ordered LiTa$_{0.5}$Nb$_{0.5}$O$_3$ [R$\bar{3}$] by LAK → conduction-band effective mass 0.67 m_0
Cu2InAlTe4 [I-4], +2.4% uniaxial strain along [110], other dimensions held by DFT (LDA) (remark: doubtful: the gap is so narrow that the bands may be inverted) → conduction-band effective mass 0.04 m_0
In$_4$YSc$_3$N$_8$ [P3m1], -2% (11$\bar{2}$0) biaxial strain by DFT-PBEsol → conduction-band effective mass 0.20 m_0
ScPb$_2$VO$_6$ [Amm2] by DFT (LDA) → conduction-band effective mass 1.44 m_0